{"compound": "Si2CO6", "space_group": "C222", "system": "at 2.5 GPa", "method": "AM05", "remark": "doubtful", "hole effective mass (harmonic mean over directions) [m_e]": 2.215}
{"compound": "WMoS4", "system": "sheet, -0.5% biaxial strain in its plane", "method": "GGA-PBE", "hole effective mass (harmonic mean over directions) [m_e]": 0.493, "energy relative to the unstrained structure [meV per atom]": 0.914, "mean in-plane stress (σxx + σyy)/2 (negative in compression) [N/m]": -0.865}
{"compound": "C4 Ge3 Si1", "space_group": "P-43m, No. 215", "system": "+1% strain applied along the [001] axis", "method": "GFN1-xTB (tight binding)", "hole effective mass (harmonic mean over directions) [m_e]": 0.652, "energy relative to the unstrained structure [meV per atom]": 0.820, "applied uniaxial stress (σ > 0 for tension) [GPa]": 2.197}
{"compound": "O3 Sb2", "space_group": "Fd-3m, No. 227", "method": "r²SCAN+D4", "hole effective mass (harmonic mean over directions) [m_e]": 2.146}